PBEsol ΔSCF on r²SCAN+rVV10 geometries run on low-cristobalite SiO2 (101) facet terminated by single silanols at 4.9/nm², C atom (in C4H12NOSi; bonded to 3 H and C; one of 3 alike) of the adsorbed product of the step O-SiH2(NHtBu)* + OH → O-SiH(NHtBu)(OH)* + H (earlier: SiH2(NHtBu)2 binds at O-H and loses NHtBu as tBuNH2), adsorption density 0.61 nm⁻² (remark: not checked against measurements; the product may have lower forms) finished: core-level C 1s binding-energy shift (relative to C bonded to 3 H and C in gaseous SiH2(NHtBu)2) = 0.10 eV